DFT results

Formula & Space group & System & Theory & Remark & Result \\
\hline
LaNbO$_4$(001) surface & I4$_1$/a, #88 & 5.9 Å thick & PBE & - & average nearest-neighbor distance 1.950 angstrom; vertical distance between the film's topmost and bottommost nuclei 4.675 angstrom; shortest interatomic distance d$_{min}$ 1.830 angstrom \\
CdMnTe$_2$(11$\bar{2}$0) surface & R3m, #160 & 6.9 Å thick & PBE & not the ground state & average nearest-neighbor distance 2.727 angstrom; vertical distance between the film's topmost and bottommost nuclei 5.056 angstrom; shortest interatomic distance d$_{min}$ 2.675 angstrom \\
L1₀-ordered AgAu & - & - & PBE & doubtful & average nearest-neighbor distance 2.909 angstrom \\
Mo$_3$WS$_8$ & - & isolated sheet & PBEsol & - & average nearest-neighbor distance 2.392 angstrom; vertical height h between the lowest and highest atoms 3.122 angstrom; cell length a 6.284 angstrom; Mo–neighbour distance averaged over the 6 closest atoms 2.393 angstrom; W–neighbour distance averaged over the 6 closest atoms 2.393 angstrom \\
Y$_2$Sc$_3$N$_5$(010) surface & Immm, #71 & 9.3 Å thick & PBEsol & - & average nearest-neighbor distance 2.219 angstrom; vertical distance between the film's topmost and bottommost nuclei 7.132 angstrom; shortest interatomic distance d$_{min}$ 2.145 angstrom \\
Sn2GeSi & - & (010) film, about 8 Å thick (on the ordered crystal's own axes), with C for the outermost Ge & PBEsol & - & average nearest-neighbor distance 2.227 angstrom; vertical height h between the lowest and highest atoms 5.445 angstrom; d$_{NN}$ between a substituted site and the rest of the film 1.816 angstrom \\
L12 PdAu$_3$(111) surface & Pm$\bar{3}$m, #221 & 9.5 Å thick & PBE & - & average nearest-neighbor distance 2.868 angstrom; vertical distance between the film's topmost and bottommost nuclei 7.120 angstrom; shortest interatomic distance d$_{min}$ 2.853 angstrom \\
face-centered cubic Ag(110) surface & - & 17.6 Å thick & PBE & - & average nearest-neighbor distance 2.898 angstrom; vertical distance between the film's topmost and bottommost nuclei 15.97 angstrom; shortest interatomic distance d$_{min}$ 2.868 angstrom \\
HfMoN2 & P-6m2 & (11-20) surface, 7.4 Å film & PBE & - & average nearest-neighbor distance 2.119 angstrom; vertical distance between the film's topmost and bottommost nuclei 6.083 angstrom; shortest interatomic distance d$_{min}$ 2.016 angstrom \\
Al2O3 & R3m & (11-20) surface, 7.5 Å film & PBEsol & - & average nearest-neighbor distance 1.797 angstrom; vertical distance between the film's topmost and bottommost nuclei 7.229 angstrom; shortest interatomic distance d$_{min}$ 1.708 angstrom \\
NbW$_2$Mo$_2$(010) surface & Cm, #8 & 9.0 Å thick & PBE & - & average nearest-neighbor distance 2.679 angstrom; vertical distance between the film's topmost and bottommost nuclei 6.834 angstrom; shortest interatomic distance d$_{min}$ 2.649 angstrom \\
monoclinic CoSb$_2$(001) surface & - & 8.6 Å thick & PBEsol & - & average nearest-neighbor distance 2.449 angstrom; vertical distance between the film's topmost and bottommost nuclei 6.694 angstrom; shortest interatomic distance d$_{min}$ 2.416 angstrom \\
In4Te3S & - & sheet & r²SCAN & - & average nearest-neighbor distance 2.727 angstrom; vertical height h between the lowest and highest atoms 5.665 angstrom; cell length a 4.229 angstrom; cell parameter along the b axis 7.295 angstrom; Te–neighbour distance averaged over the 3 closest atoms 2.839 angstrom \\
Hg$_2$GeO$_4$ & Fddd, #70 & isolated sheet, 2 ML & PBE+D3(BJ) & - & average nearest-neighbor distance 1.851 angstrom; vertical height h between the lowest and highest atoms 5.159 angstrom; average spacing between adjacent layers 3.206 angstrom \\
HfZrTi$_2$N$_2$(100) surface & Cmmm, #65 & 7.0 Å thick & PBEsol & - & average nearest-neighbor distance 2.099 angstrom; vertical distance between the film's topmost and bottommost nuclei 5.972 angstrom; shortest interatomic distance d$_{min}$ 1.986 angstrom \\
Si2COS & Cc & (010) surface, 6.2 Å film & PBEsol & - & average nearest-neighbor distance 1.782 angstrom; vertical distance between the film's topmost and bottommost nuclei 5.335 angstrom; shortest interatomic distance d$_{min}$ 1.629 angstrom \\